Calculated properties

We ran SevenNet-l3i5 (machine-learned potential) on BeSiB (F-43m) and found that its formation energy is 0.06 eV/atom.
When Y3PtZn2 (P4/mmm) is calculated with r²SCAN, the resistivity times mean free path, ρλ (along c) is 19.55 10⁻¹⁶ Ω m².
We ran PET-OMat-S (machine-learned potential) on Be2Zn2S3Se (Pm) and found that its bulk modulus is 73 GPa.
We ran optB88-vdW on Sc3AgGa2 (P4/mmm) and found that its density of states within about 0.2 eV of the Fermi level is 0.805 states/eV per atom.